Calculations on orthorhombic HZO (HfZrO4) in Pmmn, No. 59 (+2% uniaxial deformation along [010]) with PET-OMAD-S (machine-learned potential) yield an atomic volume of 11.1 A^3/atom.